Calculated properties

Compound & Case & Theory & Remark & Lower limit of log10 of the uptake rate on Cu(111) over that on chlorinated Si3N4 (150 °C) & Lower limit of log10 of the uptake rate on Cu(111) over that on chlorinated Si3N4 (250 °C) & Lower limit of log10 of the uptake rate on Cu(111) over that on chlorinated Si3N4 (350 °C) & Upper limit of log10 of the uptake rate on Cu(111) over that on chlorinated Si3N4 (150 °C) & Upper limit of log10 of the uptake rate on Cu(111) over that on chlorinated Si3N4 (250 °C) & Upper limit of log10 of the uptake rate on Cu(111) over that on chlorinated Si3N4 (350 °C) \\
\hline
bare Cu(111) versus β-Si3N4(0001) with 6.0 Cl and 6.0 NH per nm² & initial uptake of HfCl4 with no inhibitor, precursor at 10 Pa & transition-state theory on optB88-vdW//r2SCAN+rVV10 (no better than guessing on published processes) & r2SCAN+rVV10 missed its lab check on sticking probabilities; first steps on ideal surfaces, not a film's selectivity; the limits are for a further step that takes 1 s or no time; this approach missed its lab check on selectivity; uptake on chlorinated Si3N4 may be too low & 34.7 & 25.8 & 19.8 & 42.8 & 35.4 & 30.4 \\